1. N-for-O substitution in amorphous In-Zn oxide with 2 In to every 1 Zn, charge 0, with N bonded to In at 2.11 Å, In at 2.14 Å, In at 2.24 Å: DFT (r2SCAN) (remark: a learned potential made the glass) Bader charge of that N -1.13 e
2. N on O's site in amorphous InGaZnO4, charge 0, with N bonded to Ga at 1.87 Å, Ga at 1.91 Å, Zn at 1.97 Å: DFT (r2SCAN) (remark: a learned potential made the glass) Bader charge of that N -1.21 e
3. substitutional N at the O site in a-InGaZnO with In:Ga:Zn = 10:1:1, charge 0, with N bonded to Zn at 1.97 Å, In at 2.15 Å, In at 2.17 Å: DFT (r2SCAN) (remark: a learned potential made the glass) Bader charge of that N -1.13 e
4. N-for-O substitution in amorphous In-Zn oxide with 5 In to every 1 Zn, charge 0, with N bonded to Zn at 1.93 Å, In at 2.16 Å, In at 2.30 Å, Zn at 2.32 Å: DFT (r2SCAN) (remark: a learned potential made the glass) Bader charge of that N -1.12 e
5. substitutional N at the O site in a-InGaZnO with In:Ga:Zn = 1:4:1, charge 0, with N bonded to Ga at 1.90 Å, Ga at 1.98 Å, Ga at 2.14 Å: DFT (r2SCAN) (remark: a learned potential made the glass) Bader charge of that N -1.21 e
6. N-for-O substitution in amorphous In-Zn oxide with 1 In to every 2 Zn, charge 0, with N bonded to Zn at 1.89 Å, Zn at 2.06 Å, In at 2.22 Å, In at 2.26 Å: DFT (r2SCAN) (remark: a learned potential made the glass) Bader charge of that N -1.22 e
7. N-for-O substitution in amorphous In-Ga oxide with 2 In to every 1 Ga, charge 0, with N bonded to Ga at 1.89 Å, In at 2.17 Å, In at 2.29 Å: DFT (r2SCAN) (remark: a learned potential made the glass) Bader charge of that N -1.10 e